* Ru3IrGeSi3 (R3): r2SCAN (remark: without LO-TO splitting) highest Γ-point phonon frequency 433 1/cm